DFT results

bixbyite In2O3 (Ia-3), vanadium (V, which isn't a vacancy) on In's site, charge 0, spin 1, on the In site with 6 O at a mean 2.19 Å, about C2 symmetry, nucleus: V with 6 O at 2.02 to 2.15 Å, part of the defect and with the most spin by HSE (remark: not checked against measurements) → quadrupole coupling constant e²qQ/h for ⁵¹V 6.54 MHz, quadrupolar asymmetry parameter η_Q 0.64
4H-silicon carbide (P63mc, no. 186), silicon-on-carbon antisite defect complexed with vanadium at the silicon position, 4H polytype, charge 0, spin 1/2, on the quasi-cubic site of C and the quasi-cubic site of Si, about C1 symmetry, nucleus: V with 4 C at 1.90 to 2.40 Å and 2 Si at 2.28 to 2.61 Å, part of the defect and with the most spin by r2SCAN on HSE06 geometries (remark: not checked against measurements) → quadrupole coupling constant e²qQ/h for ⁵¹V 3.46 MHz
rutile titanium dioxide (P42/mnm, no. 136), vanadium at the titanium position, charge -1, spin 1, about D2h symmetry, nucleus: V with 6 O at 2.00 to 2.01 Å, part of the defect and with the most spin by PBEsol on HSE06 geometries (remark: not checked against measurements) → quadrupole coupling constant e²qQ/h for ⁵¹V 6.01 MHz
diamond-cubic germanium (Fd-3m, no. 227), substitutional vanadium dopant, at the measured lattice, charge -1, spin 1, about Td symmetry, nucleus: V with 4 Ge at 2.46 to 2.47 Å, part of the defect and with the most spin by PBEsol on HSE06 geometries (remark: not checked against measurements) → quadrupole coupling constant e²qQ/h for ⁵¹V 0.00 MHz